DFT results

| formula | space group | case | functional | remark | result |
|---|---|---|---|---|---|
| zinc-blende ZnSe | #216 | Na interstitial (Na_{i}), at the global minimum of its migration energy profile | DFT (PBEsol) | not checked against measurements | relaxation volume (charge +1, Fermi level at the valence band top) 17.6 Å³; relaxation volume (charge +1, Fermi level at the conduction band bottom) 27.4 Å³ |
| wurtzite AlN | P63mc | C on N's site next to Sc on Al's site, in its lowest form at each charge | DFT (r2SCAN) | not checked against measurements | relaxation volume (charge 0) 10.2 Å³; slope of the formation energy with tensile biaxial strain in the (001) plane (charge 0) -307 meV/%; slope of the formation energy with tensile strain under uniaxial stress along [100] (charge 0) -109 meV/% |
| wurtzite GaN | P63mc | Li on Ga's site next to P on N's site, in its lowest form at each charge | DD-r²SCAN | not checked against measurements | relaxation volume (charge -2, Fermi level at the valence band top) 13.7 Å³; relaxation volume (charge -2, Fermi level at the conduction band bottom) 1.7 Å³; slope of the formation energy with tensile biaxial strain in the (001) plane (charge -2, Fermi level at the valence band top) -238 meV/%; slope of the formation energy with tensile strain under uniaxial stress along [100] (charge -2, Fermi level at the valence band top) -80 meV/% |
| cubic scandium sesquioxide | #206 | K interstitial (K_{i}), at the global minimum of its migration energy profile | hybrid DFT (HSE06) | a rival form or path lies close; not checked against measurements | relaxation volume (charge +1, Fermi level at the valence band top) 16.6 Å³; relaxation volume (charge +1, Fermi level at the conduction band bottom) 17.9 Å³ |